With hybrid DFT (HSE06), we obtain for the (100) surface of AuZn5 in P21/m (7.7 Å film) (remark: doubtful: it includes the strain energy of another functional's geometry) a surface energy of 1.03 J/m2.

Calculations on the (110) surface of TbPd2Sn in Fm-3m (9.5 Å film) with PET-OMat-S (machine-learned potential) yield a surface energy of 0.81 J/m2.

Calculations on the tetragonal Pd$_5$Ni$_2$(100) surface in I4/mmm (d$_{slab}$ = 6.7 Å) with DFT (r2SCAN) (remark: doubtful: it includes the strain energy of another functional's geometry) yield a surface energy of 1.84 J/m2.

With DFT (r2SCAN), we obtain for the rhombohedral Sr$_2$AsCl(10$\bar{1}$0) surface in R$\bar{3}$m (d$_{slab}$ = 7.7 Å) a surface energy of 0.79 J/m2.